DFT results

DFT-r2SCAN gives In4Sn3O12 (P1) (remark: signs depend on the cell's orientation) a piezoelectric stress coefficient (e31) of -0.12 C/m², a piezoelectric stress coefficient (e32) of 0.02 C/m², a piezoelectric stress coefficient (e33) of -0.28 C/m², a piezoelectric stress coefficient (e34) of 0.14 C/m², a piezoelectric stress coefficient (e35) of 0.21 C/m² and a piezoelectric stress coefficient (e36) of 0.07 C/m².
DFT-r2SCAN predicts that B$_6$BrK$_3$O$_{10}$ (No. 160) (remark: signs depend on the cell's orientation) has a piezoelectric stress coefficient (e15) of -0.08 C/m², a piezoelectric stress coefficient (e22) of 0.03 C/m², a piezoelectric stress coefficient (e31) of -0.08 C/m² and a piezoelectric stress coefficient (e33) of 0.26 C/m².
DFT-r2SCAN gives CdKN$_3$O$_6$ (No. 146) (remark: signs depend on the cell's orientation) a piezoelectric stress coefficient (e11) of 0.21 C/m², a piezoelectric stress coefficient (e14) of 0.02 C/m², a piezoelectric stress coefficient (e15) of -0.14 C/m², a piezoelectric stress coefficient (e22) of -0.01 C/m², a piezoelectric stress coefficient (e31) of -0.07 C/m² and a piezoelectric stress coefficient (e33) of -0.20 C/m².
DFT-r2SCAN gives O$_6$Ta$_2$Zn (No. 150) (remark: signs depend on the cell's orientation) a piezoelectric stress coefficient (e11) of 0.17 C/m² and a piezoelectric stress coefficient (e14) of 0.67 C/m².